{"compound": "L12 Al3Li(111) under a thin melt-quenched Al2O3 layer", "system": "layer of 50 atoms per nm², mean of 2 samples, 111 Å² surface cell", "method": "DFT (r2SCAN)", "remark": "a learned potential made the layer", "average Al(ads)–Al(substrate) bond distance [angstrom]": 2.64, "d_Al-O (mean, added atom–substrate bonds) [angstrom]": 1.86, "d_Li-Al (mean, added atom–substrate bonds) [angstrom]": 2.88, "d_Li-O (mean, added atom–substrate bonds) [angstrom]": 1.94}